First-principles data

(101) surface of α-cristobalite SiO<sub>2</sub> with 4.9 Q³ silanols per nm², reaction OH* + NH3 → NH2* + H2O (surface group's replacement), lateral cell size 1.63 nm²
functional: HSE06-D3(BJ)//r2SCAN+rVV10
remark: not checked against measurements; a higher saddle may lie on the way
activation energy from the adsorbed state: 1.76 eV
E<sub>TS</sub> relative to the separated reactants: 1.05 eV
reverse barrier from the adsorbed products: 1.37 eV

β-Si<sub>3</sub>N<sub>4</sub>(0001) surface with 6.0 NH<sub>2</sub>/nm² and 6.0 NH/nm², reaction N-Zr(C5H5)(NH2)(NMe2)* + NH3 → N-Zr(C5H5)(NH2)2* + HNMe2 (co-reactant's ligand exchange; following N-H* + ZrCp(NMe2)3 → N-Zr(C5H5)(NMe2)2* + HNMe2 and then N-Zr(C5H5)(NMe2)2* + NH3 → N-Zr(C5H5)(NH2)(NMe2)* + HNMe2; the grafted Zr is bonded to one NH of the surface), lateral cell size 1.50 nm²
functional: rev-vdW-DF2//r2SCAN+rVV10
remark: r2SCAN+rVV10 missed its lab check on barriers
activation energy from the adsorbed state: 0.95 eV
E<sub>TS</sub> relative to the separated reactants: 0.58 eV
reverse barrier from the adsorbed products: 0.40 eV

monoclinic ZrO<sub>2</sub>(001) hydroxylated to 7.5 bridging OH/nm², reaction O-H* + ZnEt2 → O-ZnEt* + C2H6 (first ligand exchange), lateral cell size 1.07 nm²
functional: HSE06-D3(BJ)//r2SCAN+rVV10
remark: r2SCAN+rVV10 missed its lab check on barriers
activation energy from the adsorbed state: 0.58 eV
E<sub>TS</sub> relative to the separated reactants: -0.63 eV
reverse barrier from the adsorbed products: 1.67 eV
overall activation energy (maximum energy increase from any state to any later state, including desorption): 0.58 eV

(01-12) GaF<sub>3</sub> at the fivefold site, ligand transfer F* + Hhfac → hfac* + HF, which hands hfac to a top Ga atom (originally bonded to 5 F), A = 2.01 nm² per surface cell
functional: ωB97M-V//r2SCAN+rVV10
remark: r2SCAN+rVV10 missed its lab check on barriers; a lower path may exist
activation energy from the adsorbed state: 1.63 eV
TS energy relative to separated reactants: 0.02 eV
reverse barrier from the adsorbed products: 1.21 eV